Within r²SCAN on HSE06 geometries, the C_{B}–O_{N} pair in zinc-blende BN (charge +1, spin 1/2, about C3v symmetry, nucleus: B with 1 O at 1.53 Å and 3 N at 1.53 to 1.55 Å, 2.91 Å from the atom with the most spin, mean of 3 alike) is found to have a ¹¹B quadrupolar coupling constant C_Q of 1.36 MHz and a Voronoi spin population of the atom of 0.001 electrons.